DFT results

DFT (LDA) predicts that the Ta$_{Zr}$ defect in SrZrGeO$_5$ (No. 15) (1 out of 4) (remark: doubtful: it includes the strain energy of another functional's geometry) has a substitution energy of 2.67 eV.
PET-OMAD-S (machine-learned potential) predicts that Cd substituting for In (site 1 of 2) in In2GaAlAs4 (P3m1) (1 in 8) has a substitution energy of 0.62 eV.